DFT results

Ru(0001) with subsurface interstitial O, 9 O adatoms per cell (15.7 nm⁻²), the most weakly bound one moved to its preferred subsurface site no deeper than 2.15 Å while the rest remain adsorbed by BEEF-vdW on rescaled rev-vdW-DF2 geometries (remark: the same calculation in rev-vdW-DF2 missed its lab check on pure metals) -> E − E(O on surface) 2.32 eV